Computed values

| compound | symmetry | method | calculated minimum direct band gap [eV] | calculated SOC-corrected band gap [eV] | QP renormalization factor Z_VBM | quasi-particle pole strength at the conduction band bottom |
|---|---|---|---|---|---|---|
| manganese thiochromite | C2/m | GW (G₀W₀@r2SCAN) | 1.75 | 1.68 | 0.75 | 0.69 |